DFT results

NaZnO4 (P2/m) (+1.5% axial strain in the [010] direction) was studied in PBEsol, where its distance from zinc to the furthest atom in its first coordination sphere equals 2.099 Å and its mean lateral strain ε_lat equals -0.455 %.

anti-Ruddlesden-Popper Sr4Sb2O (I4/mmm) (on the lattice of Sr4Bi2O) was studied in r2SCAN, where its computed VBM–CBM gap equals 1.37 eV.